When the (110) tetragonal CsSnI3 surface (top layer half a layer of Sn2I2, then I, from the bulk band edges) is calculated with DFT-HSE06, the CBM depth below vacuum is 3.75 eV.
We ran DFT-HSE06 on a Be-for-B substitution (BeB) in B2AsP in P-4m2 and found that its trap level Et − Ev (0/−1) is 0.06 eV and its trap depth Ec − Et (0/−1) is 1.75 eV.
We ran r²SCAN with HSE06 band edges on Al on Sc's site in ScAl7N8 in Cm (in the growth that favours it most) (remark: further charges may be stable; Its formation energy is below zero at every Fermi level, so either the crystal takes up this defect in bulk, or a competing phase that would limit it isn't listed) and found that its formation energy with the Fermi level at midgap is -1.50 eV.
When a F-for-O substitution (FO) in Sm2Ti2O5S2 in I4/mmm (Wyckoff site 8g, x = 0, y = 0.5, z = 0.1, growth conditions minimizing the defect's E_form) is calculated with r²SCAN with HSE06 band edges (remark: further charges may be stable), the formation energy with the Fermi level at midgap is -0.33 eV.
When the O vacancy (VO) in KGeO(PO4) in Pna2_1 (at (0.23, 0.55, 0.69), Wyckoff 4a) is calculated with DD-RSH-CAM, the trap level Et − Ev (−1/−2) is 6.21 eV and the trap depth Ec − Et (−1/−2) is 2.05 eV.
We ran r²SCAN with HSE06 band edges on O on As's site in SrZn2As2 in P-3m1 (in the growth that favours it most) and found that its formation energy with the Fermi level at midgap is 1.65 eV.
When interstitial Ag (Ag_i) in calcium silver oxide (CaAg2O4) in I4_1/a is calculated with r²SCAN with HSE06 band edges (remark: further charges may be stable), the emission linewidth at 300 K for hole capture by the +1 charge state is 0.31 eV.
We ran DFT-r2SCAN on a (100) slab of Zn-Al compound Zn3Al5 in P4/mmm (top layer half a layer of Zn2Al2, then ZnAl3) and found that its surface energy per unit area is 0.98 J/m^2.